Computed values

crystal, system, functional, remark, C_Q (e²qQ/h) of ²H [MHz], quadrupolar asymmetry parameter η_Q
amorphous indium zinc oxide with an atomic In:Zn ratio of 2:1, "H atom (neighbours In at 1.82 Å (which has 5 O), In at 1.87 Å (5 O); nearest O at 2.56 and 2.72 Å) at interstitial H (charge -1; as H on metal; nearest metals In at 1.8 Å, In at 1.9 Å, Zn at 2.6 Å, In at 3.2 Å and Zn at 3.5 Å)", LAK on r2SCAN geometries, "such values missed their lab check, which had only other elements; a learned potential made the glass; usually not the lowest form at this charge", 0.081, 0.11